Calculated properties

Tl8Ti8W7TeO40F8 (space group C2, #5) | r2SCANh | computed band gap with spin-orbit coupling 4.02 eV | density 6.52 g/cm³ | energy above competing phases 22 meV/atom